DFT results

According to RPA@PBEsol//r²SCAN+rVV10, H2O adsorbed on Ru(0001) precovered with 1 ML H in fcc hollows (associative (non-dissociative) adsorption at 0.99 nm⁻²) (remark: not checked against measurements) has an adsorption energy (negative if bound) of -0.05 eV.

At the optB88-vdW//rev-vdW-DF2 level, MoF6 on the (110) surface of molybdenum (remark: the same calculation in rev-vdW-DF2 missed its lab check; an adsorbed state has a lower form, perhaps behind a barrier) shows an adsorption energy E_ads (negative = bound) of -2.81 eV and a formation energy relative to Mo(s), HF(g) and H2(g) of -4.68 eV.